Task: estimate the PBEsol0 result for c-silicon.
Answer: calculated minimum direct energy gap 3.955 eV
When it is measured, the smallest direct gap is 3.4 eV (diamond, approximate).